{"formula": "U3O7S", "sg": "Pm", "xc": "r2SCAN+U", "net magnetization [Bohr magnetons per atom]": 0.0}
{"formula": "SnV2P4O14", "sg": "P1", "xc": "r2SCAN+U", "net magnetization [Bohr magnetons per atom]": 0.2}
{"formula": "Al5Ru6Mn", "sg": "Cmmm", "xc": "r²SCAN", "net magnetization [Bohr magnetons per atom]": 0.0}
{"formula": "FeIn2SbO7", "sg": "Imma", "xc": "r2SCAN+U", "net magnetization [Bohr magnetons per atom]": 0.0}
{"formula": "C4H4Mo2N2O6", "sg": "Pbca", "xc": "r2SCAN+rVV10", "net magnetization [Bohr magnetons per atom]": 0.0}
{"formula": "VAl2Cl8", "sg": "C2/c", "xc": "r2SCAN+U+rVV10", "net magnetization [Bohr magnetons per atom]": 0.0}
{"formula": "Sc7Au2S2", "sg": "Imm2", "xc": "r²SCAN", "net magnetization [Bohr magnetons per atom]": 0.2}
{"formula": "GdH2Cl", "sg": "R-3m", "xc": "r2SCAN+rVV10", "net magnetization [Bohr magnetons per atom]": 0.0}